Computed values

With DFT-PBE, we obtain for T′-Pr2CuO4 [I4/mmm] (at 10 GPa) a net magnetization of 0.50 Bohr magnetons per atom. Calculations on SnAgCoSb [Pmn21] with AM05 yield a net magnetization of 0.06 Bohr magnetons per atom. With DFT-PBEsol, we obtain for Sr2RuSnO6 [Fm-3m] a net magnetization of 0.20 Bohr magnetons per atom. Calculations on CuNd2S4 [I4/mmm] with DFT-r2SCAN yield a net magnetization of 0.87 Bohr magnetons per atom.